ZrAg2Sr2Se3S2 (C2/m) | BLYP (remark: doubtful: it includes the strain energy of another functional's geometry) | alloy formation enthalpy from the C2/m parent compounds Sr2Ag2ZrS5 and Sr2Ag2ZrSe5: 9.982 meV per atom
Ir-Pd-Sn compound IrPd2Sn4 (R-3m), (10-11) surface, 10.8 Å slab | DFT-HSE06 | work function φ: 4.29 eV
Zr4AsN2S (P-6m2) | PET-OMat-S (machine-learned potential) | elastic constant C44: 125.9 GPa | ν_VRH: 0.252 | polycrystalline longitudinal elastic wave velocity v_l: 6.656 km/s | polycrystalline transverse sound velocity: 3.835 km/s | θ_D from the mean sound velocity: 508.3 K
La2Si2O7 (C2/m), F substituting for O (site 1 of 3), 1 in 21 | DFT-HSE06 | computed maximum bandgap in the neighbourhood of the Fermi energy: 5.121 eV | computed gap between the highest occupied and lowest unoccupied levels: 0.718 eV | total spin magnetic moment of the cell: 1 μ_B | largest atomic spin magnetic moment: 0.106 μ_B
ordered NbCoSi0.75Ge0.25 (P-43m) | revTPSS | E_form: -0.62 eV per atom
Mo-Ru-Cu compound Mo2RuCu (P4mm) | HISS | average DOS within approximately ±0.2 eV of the Fermi level: 0.666 states/eV per atom | ⟨v_F⟩: 3.616 10⁵ m/s
scandium aluminum titanium oxide ScAlTiO5 (Cmc21) | DFT-HSE06 | computed maximum bandgap in the neighbourhood of the Fermi energy: 5.032 eV | computed gap between the highest occupied and lowest unoccupied levels: 5.032 eV
ZnLi2SiSeSTe2 (P1) | PET-MAD-S 1.6+D3(BJ) (machine-learned potential) | VRH shear modulus G: 19.31 GPa | Hill-averaged Young's modulus: 49.84 GPa | largest normal-mode wavenumber at the simulation cell's Brillouin-zone center: 477.9 1/cm | alloy formation enthalpy from the C2 parent compounds Li2ZnSiSe2Te2 and Li2ZnSiS2Te2: 1.141 meV per atom | ν_VRH: 0.290 | polycrystalline longitudinal elastic wave velocity v_l: 3.977 km/s
ordered Hf0.6Zr0.4S1.6Te0.4 (P-3m1), Cl replacing S (site 1 of 4), on 1 of 32 sublattice sites | BEEF-vdW | substitution energy: -0.05 eV
Cr3GaC2 (P63/mmc), neutral Cr vacancy (6-fold site), 48-atom cell | DFT-PBEsol | average DOS within approximately ±0.4 eV of the Fermi level: 0.911 states/eV per atom | spin polarisation near the Fermi level: 12.92 % | total spin magnetic moment of the cell: 11.63 μ_B | largest atomic spin magnetic moment: 0.681 μ_B
potassium beryllium arsenide KBe4As3 (P4/mmm), neutral Be vacancy, 32-atom supercell, referenced to the pure elements | PBEsol+D3 (remark: doubtful: it includes the strain energy of another functional's geometry) | defect formation enthalpy ΔH_f: 0.92 eV
SrAgAl2Si (Imm2), (100) surface, 8.4 Å film | v2-sregTM | work function φ: 3.73 eV
ZrTi2MoN2 (P2/m), C substituting for N (next to 4 Ti and 2 Zr), 1 in 8 | DFT (LDA) (remark: doubtful: it includes the strain energy of another functional's geometry) | substitution energy: 3.17 eV
zinc indium antimonide Zn2InSb2 (P-3m1) | PET-OMAD-S (machine-learned potential) | E_form: 0.00 eV per atom
Ta-Cu-Al compound TaCu2Al (P4mm) | DFT-HSE06 | average DOS within approximately ±0.4 eV of the Fermi level: 0.295 states/eV per atom
cesium magnesium iron hydride Cs2MgFeH6 (P-3m1) | DFT-HSE06 | elastic constant C44: 7.33 GPa | ν_VRH: 0.250 | polycrystalline longitudinal elastic wave velocity v_l: 3.344 km/s | polycrystalline transverse sound velocity: 1.930 km/s | θ_D from the mean sound velocity: 250.6 K
Zr-Ir-Zn compound Zr2IrZn (P21/m), (010) surface, 4.3 Å slab | DFT-PBEsol | work function φ: 4.10 eV
silver titanium selenide Ag4TiSe4 (I-4) | DFT-PBEsol | computed maximum bandgap in the neighbourhood of the Fermi energy: 0.945 eV | computed gap between the highest occupied and lowest unoccupied levels: 0.945 eV
TiPtS3Se (Cm) | HSE06+D3(BJ) | computed maximum bandgap in the neighbourhood of the Fermi energy: 0.983 eV | computed gap between the highest occupied and lowest unoccupied levels: 0.983 eV
TiCoAl (Cmcm), (110) surface, 10.9 Å film | optB86b-vdW (remark: doubtful: it includes the strain energy of another functional's geometry) | specific surface energy: 2.50 J/m²
PtSn4S8Se2 (Cm), 2D slab, 1 ML | r2SCAN+D3(BJ) | E_vac − E_CBM: 4.88 eV
hafnium ruthenium iron carbide HfRu2FeC (P4/mmm), neutral Hf-on-Ru antisite, 30-atom host supercell | DFT-PBEsol | average outward displacement of the defect's nearest neighbors: 0.052 Å | maximum host-atom displacement: 0.139 Å
D019 Co3Mo, Cd replacing Mo, on 1 of 6 sublattice sites | r2SCAN+rVV10 | average DOS within approximately ±0.4 eV of the Fermi level: 0.877 states/eV per atom | spin polarisation near the Fermi level: -27.39 % | total spin magnetic moment of the cell: 15.79 μ_B | largest atomic spin magnetic moment: 1.359 μ_B
Mo-Cr compound MoCr4 (I4/m), (100) surface, 6.5 Å slab | DFT-PBEsol | specific surface energy: 3.52 J/m²
ordered Cd0.5Hg0.5Se (P1), Al replacing Hg (site 1 of 2), on 1 of 8 sublattice sites | DFT-HSE06 | computed maximum bandgap in the neighbourhood of the Fermi energy: 0.663 eV | computed gap between the highest occupied and lowest unoccupied levels: 0.000 eV
Ta2RuFe3 (P63/mmc) | DFT-HSE06 | computed energy gap: 0.00 eV
strontium nickel germanide SrNi2Ge2 (I4/mmm), (101) surface, 15.3 Å slab | DFT-PBEsol | specific surface energy: 1.16 J/m²
iron oxide Fe2O3 (R-3c), Te replacing Fe, on 1 of 16 sublattice sites | DFT-r2SCAN (remark: doubtful: the cells may be in different spin or electronic states, so their differences needn't come from the stated change) | substitution energy: -4.34 eV
PtS2Cl2 (C2/m), 2D slab, thickness of 2 layers | vdW-DF2 | IP: 7.03 eV
Mg-Zr-Cu compound Mg3ZrCu4 (R-3m), (10-10) surface, 6.4 Å slab | DFT-PBEsol | specific surface energy: 1.53 J/m²
Ta2NbWS8 (Pmm2), neutral W-on-Ta antisite (site 2 of 2), 24-atom cell | r2SCAN+rVV10 | average DOS within approximately ±0.4 eV of the Fermi level: 0.473 states/eV per atom
LaCuO3 (R-3c), Cd substituting for Cu, 25% Cd | r2SCAN+SOC | average DOS within approximately ±0.4 eV of the Fermi level: 0.261 states/eV per atom